Calculated properties

Crystal, Space group, Functional, Result
La3VO6, Cmc21, r2SCAN+U, rms atomic displacement of lanthanum per Cartesian direction at 298 K 0.075 Å; rms atomic displacement of vanadium per Cartesian direction at 298 K 0.076 Å; rms atomic displacement of oxygen per Cartesian direction at 298 K 0.093 Å
alpha-cristobalite BeF2, P41212, r2SCAN, rms atomic displacement of beryllium per Cartesian direction at 298 K 0.121 Å; rms atomic displacement of fluorine per Cartesian direction at 298 K 0.157 Å
InN, -, r2SCAN, rms atomic displacement of indium per Cartesian direction at 298 K 0.071 Å; rms atomic displacement of nitrogen per Cartesian direction at 298 K 0.076 Å
La2NTeF, I-4m2, r2SCAN, rms atomic displacement of lanthanum per Cartesian direction at 298 K 0.086 Å; rms atomic displacement of nitrogen per Cartesian direction at 298 K 0.088 Å; rms atomic displacement of tellurium per Cartesian direction at 298 K 0.103 Å; rms atomic displacement of fluorine per Cartesian direction at 298 K 0.094 Å
CaMn7O12, Im-3, r2SCAN+U, rms atomic displacement of calcium per Cartesian direction at 298 K 0.094 Å; rms atomic displacement of manganese per Cartesian direction at 298 K 0.071 Å; rms atomic displacement of oxygen per Cartesian direction at 298 K 0.083 Å
CrMoO3, R-3, r2SCAN+U, rms atomic displacement of chromium per Cartesian direction at 298 K 0.054 Å; rms atomic displacement of molybdenum per Cartesian direction at 298 K 0.054 Å; rms atomic displacement of oxygen per Cartesian direction at 298 K 0.066 Å
BaPtTeO6, P312, r2SCAN, rms atomic displacement of barium per Cartesian direction at 298 K 0.091 Å; rms atomic displacement of platinum per Cartesian direction at 298 K 0.066 Å; rms atomic displacement of tellurium per Cartesian direction at 298 K 0.067 Å; rms atomic displacement of oxygen per Cartesian direction at 298 K 0.092 Å
CaBiO2Cl, P21/m, r2SCAN, rms atomic displacement of calcium per Cartesian direction at 298 K 0.100 Å; rms atomic displacement of bismuth per Cartesian direction at 298 K 0.096 Å; rms atomic displacement of oxygen per Cartesian direction at 298 K 0.105 Å; rms atomic displacement of chlorine per Cartesian direction at 298 K 0.138 Å
CaAuAs, P63/mmc, r2SCAN, rms atomic displacement of calcium per Cartesian direction at 298 K 0.110 Å; rms atomic displacement of gold per Cartesian direction at 298 K 0.113 Å; rms atomic displacement of arsenic per Cartesian direction at 298 K 0.111 Å
Y2MnCrO6, P21/c, r2SCAN+U, rms atomic displacement of yttrium per Cartesian direction at 298 K 0.065 Å; rms atomic displacement of manganese per Cartesian direction at 298 K 0.059 Å; rms atomic displacement of chromium per Cartesian direction at 298 K 0.055 Å; rms atomic displacement of oxygen per Cartesian direction at 298 K 0.073 Å
PbZr3O4F6, Fm-3m, r2SCAN, rms atomic displacement of lead per Cartesian direction at 298 K 0.102 Å; rms atomic displacement of zirconium per Cartesian direction at 298 K 0.056 Å; rms atomic displacement of oxygen per Cartesian direction at 298 K 0.071 Å; rms atomic displacement of fluorine per Cartesian direction at 298 K 0.091 Å
CuF3, Im-3, r2SCAN, rms atomic displacement of copper per Cartesian direction at 298 K 0.068 Å; rms atomic displacement of fluorine per Cartesian direction at 298 K 0.103 Å
Ni2SeS, Cmm2, r2SCAN, rms atomic displacement of nickel per Cartesian direction at 298 K 0.109 Å; rms atomic displacement of selenium per Cartesian direction at 298 K 0.108 Å; rms atomic displacement of sulfur per Cartesian direction at 298 K 0.107 Å
Ba2Sr2As2O, I4/mmm, r2SCAN+rVV10, rms atomic displacement of barium per Cartesian direction at 298 K 0.115 Å; rms atomic displacement of strontium per Cartesian direction at 298 K 0.103 Å; rms atomic displacement of arsenic per Cartesian direction at 298 K 0.100 Å; rms atomic displacement of oxygen per Cartesian direction at 298 K 0.113 Å
Y2CdGe2, P4/mbm, r2SCAN, rms atomic displacement of yttrium per Cartesian direction at 298 K 0.077 Å; rms atomic displacement of cadmium per Cartesian direction at 298 K 0.117 Å; rms atomic displacement of germanium per Cartesian direction at 298 K 0.080 Å
ZrSe2, P63mc, r2SCAN+rVV10, rms atomic displacement of zirconium per Cartesian direction at 298 K 0.097 Å; rms atomic displacement of selenium per Cartesian direction at 298 K 0.087 Å
Sr2Zn2O2TeSe, P3m1, r2SCAN, rms atomic displacement of strontium per Cartesian direction at 298 K 0.099 Å; rms atomic displacement of zinc per Cartesian direction at 298 K 0.108 Å; rms atomic displacement of oxygen per Cartesian direction at 298 K 0.101 Å; rms atomic displacement of tellurium per Cartesian direction at 298 K 0.099 Å; rms atomic displacement of selenium per Cartesian direction at 298 K 0.095 Å
Li2BeF4, R-3, r2SCAN, rms atomic displacement of lithium per Cartesian direction at 298 K 0.127 Å; rms atomic displacement of beryllium per Cartesian direction at 298 K 0.108 Å; rms atomic displacement of fluorine per Cartesian direction at 298 K 0.128 Å
KAuSe2, P4/mbm, r2SCAN+rVV10, rms atomic displacement of potassium per Cartesian direction at 298 K 0.150 Å; rms atomic displacement of gold per Cartesian direction at 298 K 0.112 Å; rms atomic displacement of selenium per Cartesian direction at 298 K 0.121 Å
CrSiF6·4H2O, P21/c, r2SCAN+U+rVV10, rms atomic displacement of chromium per Cartesian direction at 298 K 0.117 Å; rms atomic displacement of hydrogen per Cartesian direction at 298 K 0.198 Å; rms atomic displacement of silicon per Cartesian direction at 298 K 0.110 Å; rms atomic displacement of oxygen per Cartesian direction at 298 K 0.144 Å; rms atomic displacement of fluorine per Cartesian direction at 298 K 0.148 Å
CaSc2S4, Pnma, r2SCAN, rms atomic displacement of calcium per Cartesian direction at 298 K 0.104 Å; rms atomic displacement of scandium per Cartesian direction at 298 K 0.085 Å; rms atomic displacement of sulfur per Cartesian direction at 298 K 0.086 Å
skutterudite EuFe4Sb12, -, r2SCAN, rms atomic displacement of europium per Cartesian direction at 298 K 0.119 Å; rms atomic displacement of iron per Cartesian direction at 298 K 0.068 Å; rms atomic displacement of antimony per Cartesian direction at 298 K 0.078 Å
LaIr2B2C, I4/mmm, r2SCAN, rms atomic displacement of lanthanum per Cartesian direction at 298 K 0.071 Å; rms atomic displacement of iridium per Cartesian direction at 298 K 0.057 Å; rms atomic displacement of boron per Cartesian direction at 298 K 0.075 Å; rms atomic displacement of carbon per Cartesian direction at 298 K 0.074 Å
Sr6CdHf(BO3)6, R-3, r2SCAN, rms atomic displacement of strontium per Cartesian direction at 298 K 0.091 Å; rms atomic displacement of cadmium per Cartesian direction at 298 K 0.084 Å; rms atomic displacement of hafnium per Cartesian direction at 298 K 0.067 Å; rms atomic displacement of boron per Cartesian direction at 298 K 0.082 Å; rms atomic displacement of oxygen per Cartesian direction at 298 K 0.098 Å